Computed values

[detailed balance with unit sticking on r2SCAN+rVV10//rev-vdW-DF2] cyclo[C(CH2)CHCHCHCH] adsorbed on Si-terminated HfSi(210) (axes b < c < a) (remark: the same calculation in rev-vdW-DF2 missed its lab check on binding energies): log10(k_des/s⁻¹) at 200 °C = -8.7, log10(k_des/s⁻¹) at 300 °C = -4.0, log10(k_des/s⁻¹) at 400 °C = -0.7
[detailed balance with unit sticking on optB88-vdW//rev-vdW-DF2] SiH3N(CH3)2 on the Si-terminated C49-TiSi2(021) surface (a < c < b) (remark: the same calculation in rev-vdW-DF2 missed its lab check on binding energies; the surface itself rearranges): log10(k_des/s⁻¹) at 200 °C = 7.1, log10(k_des/s⁻¹) at 300 °C = 9.2, log10(k_des/s⁻¹) at 400 °C = 10.6
[detailed balance with unit sticking on r2SCAN+rVV10//rev-vdW-DF2] cyclo[CH(CH3)CH2CH2CH2CH2]* on Al/Sc-terminated Al3Sc(111) (remark: the same calculation in rev-vdW-DF2 missed its lab check on binding energies): log10(k_des/s⁻¹) at 200 °C = 11.1, log10(k_des/s⁻¹) at 300 °C = 11.9, log10(k_des/s⁻¹) at 400 °C = 12.5
[detailed balance with unit sticking on optB88-vdW//rev-vdW-DF2] Al(CH3CH(CH2)CH3)F2 on the Al-terminated RuAl(100) surface (remark: the same calculation in rev-vdW-DF2 missed its lab check on binding energies): log10(k_des/s⁻¹) at 200 °C = -9.6, log10(k_des/s⁻¹) at 300 °C = -4.8, log10(k_des/s⁻¹) at 400 °C = -1.4